Computed values

- protonation of adsorbed acac by H$_{2}$O* to form Hacac* and OH* on Co(0001), Hacac: acetylacetone (enol), acac: acetylacetonate: optB88-vdW//rev-vdW-DF2 (remark: the same calculation in rev-vdW-DF2 missed its lab check) activation barrier from the separately adsorbed reactants 0.28 eV
- Mo(CH$_{2}$CHCH$_{2}$)$_{4}$* + H* -> Mo(CH$_{2}$CHCH$_{2}$)$_{3}$* + CH$_{3}$CHCH$_{2}$* on Mo (110): rev-vdW-DF2 (remark: this method missed its lab check; a lower path, on which other bonds change too, may exist; only an estimate, as no saddle converged; further bonds break past the saddle) activation barrier from the separately adsorbed reactants 1.60 eV
- the reaction Ru(Me-amd)2(CO)2* + O* → Ru(CH3NC(CH3)NCH2)(Me-amd)(CO)2* + OH* on Ru(10-11), Me-amd: N,N'-dimethylacetamidinate: rev-vdW-DF2 (remark: this method missed its lab check; a lower path, on which other bonds change too, may exist) activation barrier from the separately adsorbed reactants 1.42 eV
- reaction Ir(MeCp)(chd)* + O* → Ir(MeCp)* + cyclo[CH(O)CHCH2CH2CHCH]* on Ir(111) precovered with 7.4 O per nm², 1.61 nm² cell, chd: 1,3-cyclohexadiene: optB88-vdW//rev-vdW-DF2 (remark: the same calculation in rev-vdW-DF2 missed its lab check on clean surfaces' barriers; an adsorbed state may be short-lived; the path may rise further; only an estimate, as no saddle converged) activation barrier from the separately adsorbed reactants 1.32 eV
- reaction RhCp(CO)2* + O* → Rh(CO)2* + cyclo[CH(O)CHCHCHCH]* on Rh(111) precovered with 10.2 O per nm², lateral cell area: 1.57 nm²: r²SCAN+rVV10//rev-vdW-DF2 (remark: the same calculation in rev-vdW-DF2 missed its lab check on clean surfaces' barriers; the barrier may be far too high, as the path may not begin at the reactant's lowest pose; the layer rearranges into a higher form than its reference, and a lower one may exist; the barrier may be too low, as DFT didn't follow the whole path; only an estimate, as no saddle converged; the slab's lower magnetic state isn't used) activation barrier from the separately adsorbed reactants 3.44 eV
- reaction of adsorbed MoO(NH)Cl$_{2}$ with adsorbed H to produce adsorbed MoO(NH)Cl and HCl on the Mo/N-terminated (001) surface of β-Mo$_{2}$N: RPBE//rev-vdW-DF2 (remark: the program warned about an electronic state; only an estimate, as no saddle converged) activation barrier from the separately adsorbed reactants 2.20 eV
- Al(CH$_{3}$CH(CH$_{2}$)CH$_{3}$)2 + TiCl$_{4}$ → Al(CH$_{3}$CH(CH$_{2}$)CH$_{3}$)2Cl + TiCl$_{3}$ (all species adsorbed, γ-TiAl(110), Al termination): optB88-vdW//rev-vdW-DF2 (remark: the same calculation in rev-vdW-DF2 missed its lab check; the program warned about an electronic state; a lower minimum lies just before the saddle) activation barrier from the separately adsorbed reactants 0.40 eV
- reaction TiCl4* + Si* → TiCl3* + SiCl* on Si-terminated TiSi(210) (axes b < c < a): rev-vdW-DF2 (remark: this method missed its lab check; a lower minimum lies just before the saddle) activation barrier from the separately adsorbed reactants 0.86 eV
- reaction TaF$_{5}$* + H* → TaF$_{4}$* + HF* on Al-terminated Al$_{3}$Ta(110): r²SCAN+rVV10//rev-vdW-DF2 (remark: the same calculation in rev-vdW-DF2 missed its lab check; the saddle has no imaginary mode on a rigid slab) activation barrier from the separately adsorbed reactants 1.64 eV
- reaction Rh(acac)2* + H* → Rh(acac)* + Hacac* on Si-terminated MnP-type RhSi(011) (axes b < a < c), Hacac: acetylacetone (enol), acac: acetylacetonate: rev-vdW-DF2 (remark: this method missed its lab check) activation barrier from the separately adsorbed reactants 1.28 eV
- the reaction SiF* + H* → HF* + Si* on Si-terminated C54-TiSi2(111): RPBE//rev-vdW-DF2 (remark: a lower path, on which other bonds change too, may exist) activation barrier from the separately adsorbed reactants 1.63 eV
- elementary step Al(CH3CH(CH2)CH3)3Cl* + RuCl3* → Al(CH3CH(CH2)CH3)2Cl* + Ru(CH3CH(CH2)CH3)Cl3* on the Al termination of RuAl(100): optB88-vdW//rev-vdW-DF2 (remark: the same calculation in rev-vdW-DF2 missed its lab check; a bond is so stretched that an adsorbate may be little more than its pieces; the barrier may be far too high, as the path may not begin at the reactant's lowest pose; only an estimate, as no saddle converged) activation barrier from the separately adsorbed reactants 0.91 eV